First-principles data

compound  case  theory  remark  result
Si dangling bond (backed by three Si) near the interface of HfO2/SiO2 on Si(001) (model 2)  0.6 Å into the Si from interface 1, the upper (001) face of Si against SiO2, total charge 0, reaction: Si• + H2 → Si-H + H  LC-ωPBE  one path at one site in one model; the products have a lower arrangement; the same calculation in HSE06 missed its lab check  activation energy for the reverse reaction, Ea,r 0.11 eV; energy of the final state relative to the initial state 0.96 eV
O vacancy near the amorphous Al₂O₃/amorphous In₃GaZn₂O₈ interface  1.3 Å into the amorphous Al2O3 from interface 1, total charge +2, reaction: H in the O vacancy + H on a nearby anion → the vacancy + H2  HSE  one path at one site in one model; an end point may not be fully relaxed; may include a change elsewhere in the stack; not checked against measurements  activation energy for the reverse reaction, Ea,r 0.38 eV
hydroxylated α-cristobalite SiO₂(101) (4.9 OH/nm², single silanols)  etch step (*O)3Zr(OH) + HF(g) → (*O)3ZrF + H2O(g) (HF replacing OH; Zr in place of the reacting Si atom), 1.63 nm² surface cell  r2SCAN+rVV10  this method missed its lab check on barriers; a barrierless path may exist; a higher saddle may lie on the way; the saddle covers only a later part of the step; the saddle covers only part of the step  E(TS) − E(adsorbed products) 0.04 eV
Ge dangling bond bonded to two O atoms and one Ge atom near the interface between GeO₂ and Ge(001) in model 2  1.1 Å into the amorphous GeO2 from interface 1, total charge 0, reaction: Ge• + H2 → Ge-H + H  r²SCAN  one path at one site in one model; the products have a lower arrangement; not checked against measurements  activation energy for the reverse reaction, Ea,r 0.04 eV; energy of the final state relative to the initial state 1.29 eV
amorphous InGaZnO₄ with an areal OH density of 6.9 groups/nm²  reaction O-H* + O-Sn(NMe2)3* → (O)2Sn(NMe2)2* + HNMe2 (later ligand exchange; following O-H* + Sn(NMe2)4 → O-Sn(NMe2)3* + HNMe2; the grafted Sn is bonded to two O of the surface), 1.16 nm² surface cell  rev-vdW-DF2//r2SCAN+rVV10  r2SCAN+rVV10 missed its lab check on barriers; one patch of a glass that a learned potential made; other bonds change too  reverse activation barrier measured from the adsorbed final state 0.07 eV; overall reaction barrier, maximum energy rise from any state to a subsequent state, including product desorption 2.15 eV
unsaturated bond on a Ga atom bonded to three N atoms, close to the interface of Al₂O₃ on Al₀.₂₅Ga₀.₇₅N(0001)  0.9 Å into the Al0.25Ga0.75N from interface 1, the Ga face, (0001), of Al0.25Ga0.75N against Al2O3, total charge 0, reaction: Ga• + H2O → Ga-OH + H  r2SCAN+rVV10  one path at one site in one model; the released atom ends up bonded, not free; not checked against measurements  activation energy for the reverse reaction, Ea,r 0.49 eV
an N vacancy near the interface of Si3N4 on the polar faces of GaN  1.4 Å into the GaN from interface 1, the Ga face, (0001), of GaN against Si3N4, total charge +1, reaction: the N vacancy + H2 → 2 H on its cations  HSE  one path at one site in one model; not checked against measurements  activation energy for the reverse reaction, Ea,r 1.96 eV
O vacancy near the amorphous HfO₂/amorphous InGaZn₄O₇ interface  2.9 Å into the amorphous InGaZn4O7 from interface 2, total charge +2, reaction: H in the O vacancy + H on a nearby anion → the vacancy + H2  r²SCAN  one path at one site in one model; not checked against measurements  activation energy for the reverse reaction, Ea,r 0.09 eV
fluorinated rutile GeO2(110), with 5.6 terminal F and 5.6 bridging F per nm²  etch step *GeF2 + HF(g) → *GeF2-F + H (on 1 O) (HF splitting its H-F bond), at a site with one Ge that starts bonded to O at 1.84, O at 1.84, O at 1.86, O at 1.86, F at 1.92 and F at 1.92 Å, 1.07 nm² cell  r2SCAN+rVV10  not checked against measurements; other bonds change too; sensitive to the slab's thickness; the product isn't quite the equation's  ΔE‡_rev 0.37 eV
O₂Si-back-bonded Si dangling bond near the SiO₂/Si(111) interface  1.4 Å into the amorphous SiO2 from interface 1, total charge +1, reaction: Si-H + H on an anion → bare Si + H2  HSE  one path at one site in one model; this method missed its lab check  activation energy for the reverse reaction, Ea,r 0.55 eV
unsaturated Si bond (backing atoms Ge, Ge, O) in the vicinity of the boundary between HfO₂/SiO₂ and Si₀.₇₅Ge₀.₂₅(001) constrained to the Si in-plane lattice parameter  0.4 Å into the Si0.75Ge0.25 from interface 4, the lower (001) face of Si0.75Ge0.25 against SiO2, total charge 0, reaction: Si• + NH3 → Si-NH2 + H  HSE  one path at one site in one model; the bonds that change differ from those named; the end was held apart, and is no minimum; the released atom ends up bonded, not free; a doubtful saddle; no saddle lies above both ends; not checked against measurements  activation energy for the reverse reaction, Ea,r 0.00 eV
regular near-interface Si–Si bond in SiO₂/Si₀.₅Ge₀.₅(001) (Si₀.₅Ge₀.₅ pseudomorphic to Si)  1.6 Å into the Si0.5Ge0.5 from interface 1, total charge 0, reaction: Si-Si + HF → Si-F + H-Si  r²SCAN  one path at one site in one model; the products have a lower arrangement; not checked against measurements  activation energy for the reverse reaction, Ea,r 1.68 eV; energy of the final state relative to the initial state 0.21 eV
non-defect O atom near the interface of a-InGaZnO₄ with an a-SiO₂ overlayer (interface model 2)  0.5 Å into the amorphous SiO2 from interface 2, total charge +1, reaction: O-H → H on another O, sought towards the channel's middle  HSE  one path at one site in one model; not checked against measurements  activation energy for the reverse reaction, Ea,r 0.11 eV
fluorinated α-Al2O3(1-102), with 8.2 terminal F and 8.2 bridging F per nm²  etch step *AlF3 + HF(g) → *AlF3-F + H (on 1 O) (HF splitting its H-F bond), 1.22 nm² surface cell  rev-vdW-DF2//r2SCAN+rVV10  not checked against measurements; a higher saddle may lie on the way; a lower path may exist; a surface atom is also pulled from its site; other bonds change too; the product isn't quite the equation's; the saddle covers only a later part of the step; the saddle covers only part of the step; the surface is metastable, as it has a lower form  ΔE‡_rev 2.59 eV
β-Si3N4(0001) with 6.0 NH2 and 6.0 NH per nm²  etch step (*N)2SiF2 + NH3(g) → (*N)SiF2(NH2) + *NH (NH3 breaking the Si-N back bond; once the site has reacted with 1 HF; the site also has a dative bond to *NH2), 1.50 nm² cell  HSE06-D3(BJ)//r2SCAN+rVV10  r2SCAN+rVV10 missed its lab check on barriers; other bonds change too  backward reaction barrier 1.55 eV
unsaturated bond on a Ga atom bonded to three N atoms, close to the interface of Al₂SiO₅ on GaN(0001)  0.9 Å into the GaN from interface 1, the Ga face, (0001), of GaN against Al2SiO5, total charge 0, reaction: Ga• + HF → Ga-F + H  r2SCAN+rVV10  one path at one site in one model; not checked against measurements  activation energy for the reverse reaction, Ea,r 0.68 eV
Si(111):F with one F per top Si  etch step (*Si)3SiF + FNO(g) → (*Si)2SiF2 + *Si(NO) (FNO breaking the Si-Si back bond), 1.15 nm² surface cell  rev-vdW-DF2//r2SCAN+rVV10  r2SCAN+rVV10 missed its lab check on barriers; a lower path may exist; a structure isn't fully relaxed; other bonds change too; the path was followed in a higher electronic state  backward reaction barrier 2.32 eV
O vacancy near the amorphous HfO₂/amorphous InGaZnO₄ interface  2.0 Å into the amorphous InGaZnO4 from interface 2, total charge +2, reaction: H in the O vacancy + H on a nearby anion → the vacancy + H2  HSE  one path at one site in one model; an end point may not be fully relaxed; may include a change elsewhere in the stack; a higher saddle may be missing; not checked against measurements  activation energy for the reverse reaction, Ea,r 0.82 eV
host-network oxygen near the interface of a-In₂O₃ covered by a-HfO₂  6.5 Å into the amorphous In2O3 from interface 1, total charge +1, reaction: O-H → H on another O, sought towards the channel's middle  HSE  one path at one site in one model; the products have a lower arrangement; not checked against measurements  activation energy for the reverse reaction, Ea,r 0.36 eV
otherwise H-terminated 4H-SiC(0001̄) with bilayer steps  reaction GeH4(g) → GeH3* + H* (dissociative adsorption) at two neighbouring atoms of a step's edge (bare Si and bare Si), 2.62 nm² surface cell  HSE06-D3(BJ)//r2SCAN+rVV10  r2SCAN+rVV10 missed its lab check on barriers; a barrierless path may exist; a spin crossing wasn't calculated; its electronic state is in doubt  backward reaction barrier 3.10 eV
host-network oxygen near the interface of a-InGa₃Zn₂O₈ covered by a-HfO₂  5.8 Å into the amorphous HfO2 from interface 1, total charge +1, reaction: O-H → H on another O, sought towards the channel's middle  HISS  one path at one site in one model; an end point may not be fully relaxed; not checked against measurements  activation energy for the reverse reaction, Ea,r 0.34 eV
hydrogen-covered Si(001) with a (2×1) reconstruction  reaction SiH3CH3(g) + H* → SiH2CH3* + H2(g) (exchange with a surface group; the two bonds swap partners) at a surface Ge atom next to Si, 2.36 nm² supercell  r2SCAN+rVV10  not checked against measurements; a state may be no true minimum  E(TS) − E(adsorbed products) 2.17 eV
(101̄0)-oriented GaN with a clean surface  etch step *GaCl + Cl2(g) → *GaCl-Cl + Cl (on 1 N) (Cl2 splitting its Cl-Cl bond; once the site has reacted with 1 Cl2), 0.99 nm² surface cell  rev-vdW-DF2//r2SCAN+rVV10  not checked against measurements; a barrierless path may exist; a higher saddle may lie on the way; a lower path may exist; other bonds change too; the product is barely a minimum; the product isn't quite the equation's; the saddle covers only a later part of the step; the saddle covers only part of the step  backward reaction barrier 0.01 eV
HfO₂(1̄11) (monoclinic, chlorinated surface, 9.2 Cl/nm²)  ligand transfer Cl* + Sn(acac)2 → acac* + SnCl(acac), which hands acac to a top Hf atom (originally bonded to 4 O and 3 Cl), 1.31 nm² surface cell  ωB97M-V//r2SCAN+rVV10  r2SCAN+rVV10 missed its lab check on barriers; a far lower form of the product probably exists; a lower path may exist; includes the strain of a crowded layer; the saddle may be that of another motion  reverse reaction barrier with the products still adsorbed 1.17 eV
an As dangling bond (backed by two Ga and one Al) near the interface of Al2O3 on As-terminated GaAs(001)  1.0 Å into the GaAs from interface 2, the lower As-terminated (001) face of GaAs against Al2O3, total charge 0, reaction: As-H → bare As + H in a nearby bond  RPBE  one path at one site in one model; the bonds that change differ from those named; the products have a lower arrangement; not checked against measurements  activation energy for the reverse reaction, Ea,r 0.34 eV; energy of the final state relative to the initial state 1.22 eV
an O vacancy near the interface of SiO2 on Si0.75Ge0.25(001) strained to Si  2.0 Å into the amorphous SiO2 from interface 1, total charge 0, reaction: Si-Si + H2 → Si-H + H-Si  HSE  one path at one site in one model; may include a change elsewhere in the stack; not checked against measurements  activation energy for the reverse reaction, Ea,r 2.48 eV
otherwise clean Ge(001)-2×1  reaction SiH2* → SiH* + H* (decomposition of an adsorbed fragment; the group's H moves to a surface Ge atom that is bonded to its site) bridging neighbouring atoms of two dimers in one row (Ge and Sn), 2.56 nm² cell  HSE06-D3(BJ)//r2SCAN+rVV10  r2SCAN+rVV10 missed its lab check on barriers; other bonds change too; the surface rearranged as it relaxed  backward reaction barrier 0.34 eV
clean Ge(001)-2×1 at an in-plane strain of −1.5%  reaction BH3(g) → BH2* + H* (dissociative adsorption) at the two atoms of one dimer (bare Ge and bare Ge), 2.48 nm² surface cell  HSE06-D3(BJ)//r2SCAN+rVV10  r2SCAN+rVV10 missed its lab check on barriers; other bonds change too  backward reaction barrier 0.17 eV
O vacancy near the amorphous Al₂O₃/amorphous InGaZnO₄ interface  2.5 Å into the amorphous InGaZnO4 from interface 2, total charge +2, reaction: H in the O vacancy + H on a nearby anion → the vacancy + H2  r²SCAN  one path at one site in one model; an end point may not be fully relaxed; not checked against measurements  activation energy for the reverse reaction, Ea,r 0.82 eV
Si4O5N2 on Si(001)  Si dangling bond (backed by three Si, a model of the Pb1 centre) near the interface, 1.0 Å into the Si from interface 2, total charge 0, reaction: Si-H → bare Si + H in a nearby bond  HISS  one path at one site in one model; the products have a lower arrangement; the same calculation in HSE06 missed its lab check  activation energy for the reverse reaction, Ea,r 0.46 eV; energy of the final state relative to the initial state 2.33 eV
an O vacancy near the interface of amorphous Al2O3 on amorphous InGa3Zn2O8  6.7 Å into the amorphous InGa3Zn2O8 from interface 2, total charge +2, reaction: H in the O vacancy + H on a nearby anion → the vacancy + H2  HSE  one path at one site in one model; not checked against measurements  activation energy for the reverse reaction, Ea,r 0.19 eV
near-interface N-Si2 dangling bond in the Si₃N₄/Si(001) system  3.3 Å into the amorphous Si3N4 from interface 1, total charge 0, reaction: N• + H2 → N-H + H  HISS  one path at one site in one model; the bonds that change differ from those named; an end point may not be fully relaxed; more than one step, with one saddle converged; the path dips below its end; not checked against measurements  activation energy for the reverse reaction, Ea,r 0.54 eV